Nb2Mo (I4/mmm), (001) surface, 14.6 Å film; DFT-HSE06 (remark: doubtful: it includes the strain energy of another functional's geometry); surface energy σ: 2.62 J/m²
heazlewoodite-type trinickel diselenide, (0001) slab, 19.0 Å thick; DFT-HSE06 (remark: doubtful: it includes the strain energy of another functional's geometry); surface energy σ: 1.29 J/m²
orthorhombic zirconium niobium carbide (ZrNb2C2) (Immm), (100) slab, 6.4 Å thick; HSEsol (remark: doubtful: it includes the strain energy of another functional's geometry); surface energy σ: 3.53 J/m²
orthorhombic Zr-Cu-Ga compound ZrCuGa (Pnma), (100) slab, 9.7 Å thick; DFT-r2SCAN; surface energy σ: 2.11 J/m²
trigonal Co-Ag compound CoAg (P3m1), (11-20) slab, 4.0 Å thick; MACE-MPA-0 (machine-learned potential); surface energy σ: 1.28 J/m²
orthorhombic La-Pt-Pd compound La2PtPd2 (Immm), (100) slab, 12.4 Å thick; vdW-DF3-opt2 (remark: doubtful: it includes the strain energy of another functional's geometry); surface energy σ: 1.34 J/m²
tetragonal Ca-Cu-Al compound CaCu2Al2 (P4/nmm), (100) slab, 8.3 Å thick; r2SCAN+rVV10 (remark: doubtful: it includes the strain energy of another functional's geometry); surface energy σ: 1.29 J/m²
tetragonal Ti-Ta-Bi compound Ti2TaBi (P4/mmm), (110) slab, 9.8 Å thick; HISS (remark: doubtful: it includes the strain energy of another functional's geometry); surface energy σ: 1.38 J/m²